First-principles data

1. bare Ru(0001), surface Ru atom (bonded to H and 9 Ru; level with the adsorbate-free surface's top heavy atom; one of 6 alike) beside reacted AsH3 (split into As (on Ru) and 3 × H (on Ru)), coverage 0.99 per nm²: r2SCAN+rVV10 (remark: other products may be lower) bond length Ru-H 1.93 Å, shortest bond length Ru-Ru 2.58 Å, longest bond length Ru-Ru 2.72 Å
2. pristine RuAl (110) facet, surface Ru atom (bonded to H, 6 Al and 4 Ru; 0.1 Å above the adsorbate-free surface's top heavy atom) beside intact adsorbed SiMe4, coverage 1.00 × 10¹⁴ cm⁻²: r2SCAN+rVV10 bond length Ru-H 2.06 Å, shortest bond length Ru-Al 2.58 Å, longest bond length Ru-Al 2.61 Å, shortest bond length Ru-Ru 2.97 Å, longest bond length Ru-Ru 3.03 Å